Simulation summary

CuPt-ordered Ga2PAs (space group R3m), (11-20) surface, 8.0 Å film by DFT (PBE) -> electron affinity 4.1 eV
ZrSnS₄(110) surface (space group Imma, #74), 10.2 Å film by DFT (PBEsol) -> electron affinity 4.9 eV
β-ThCl₄(110) surface, 11.9 Å film by r2SCAN+rVV10 -> electron affinity 4.4 eV
InSb(110) surface, 11.5 Å film by vdW-DF-C09 -> electron affinity 3.9 eV [measured: electron affinity = 4.59 eV (single crystal, (110) face, photoelectric threshold minus gap)]
BiSbTe₃ (space group R3m, #160), 2D sheet, 2 layers by PBE+rVV10L (remark: doubtful) -> electron affinity 4.4 eV
Ga₃AlIn₂N₆(10-10) surface (space group P31m, #157), 9.9 Å film by HSE06@PBE -> electron affinity 3.9 eV
rhombohedral Bi₂Se₃, 2D sheet, 3 layers by PBE+D3(BJ) -> electron affinity 5.1 eV
SiO₂, (0001)-oriented film, about 7 Å thick, with Se for the outermost O by DFT (PBEsol) -> electron affinity 4.1 eV
GeSiO₄(010) surface (space group Cmmm, #65), 6.1 Å film by DFT (PBE) -> electron affinity 5.3 eV
CsI3 (space group Pnma), (001) surface, 5.0 Å film by DFT-LDA -> electron affinity 4.1 eV
Si2N2O (space group Cmc21), (010) surface, 11.0 Å film by PW91 -> electron affinity 3.5 eV
Ga₂SeS, neutral sulfur vacancy in a sheet, 32-atom cell by PBE+D3 -> electron affinity 4.6 eV